Calculated properties

* TaTiAlO6 (space group P321, No. 150): r2SCAN Debye velocity v_D 4.90 km s⁻¹, longitudinal sound velocity along the fastest direction 8.28 km s⁻¹, minimum sound velocity over all directions 4.03 km s⁻¹, polycrystalline acoustic impedance 51.2 MRayl, Cahill's glass limit of the phonon thermal conductivity at room temperature 1.48 W/mK
* ordered U2Co2Ga0.5Al0.5 (space group P4/m, No. 83): r2SCAN (remark: metallic, and in good metals electrons carry most of the heat) Debye velocity v_D 1.81 km s⁻¹, longitudinal sound velocity along the fastest direction 3.83 km s⁻¹, minimum sound velocity over all directions 1.07 km s⁻¹, polycrystalline acoustic impedance 44.0 MRayl, Cahill's glass limit of the phonon thermal conductivity at room temperature 0.54 W/mK
* yttrium orthoscandate (YScO3) (space group R3c, No. 161): r2SCAN Debye velocity v_D 4.51 km s⁻¹, longitudinal sound velocity along the fastest direction 8.10 km s⁻¹, minimum sound velocity over all directions 3.88 km s⁻¹, polycrystalline acoustic impedance 35.0 MRayl, Cahill's glass limit of the phonon thermal conductivity at room temperature 1.25 W/mK
* AlGaO3 (space group R-3, No. 148): r2SCAN Debye velocity v_D 5.43 km s⁻¹, longitudinal sound velocity along the fastest direction 9.32 km s⁻¹, minimum sound velocity over all directions 4.22 km s⁻¹, polycrystalline acoustic impedance 46.9 MRayl, Cahill's glass limit of the phonon thermal conductivity at room temperature 1.63 W/mK
* cobalt(III) oxyhydroxide (CoO2H) (space group Pbcn, No. 60): r2SCAN+rVV10 Debye velocity v_D 5.99 km s⁻¹, longitudinal sound velocity along the fastest direction 9.59 km s⁻¹, minimum sound velocity over all directions 4.95 km s⁻¹, polycrystalline acoustic impedance 52.8 MRayl, Cahill's glass limit of the phonon thermal conductivity at room temperature 1.91 W/mK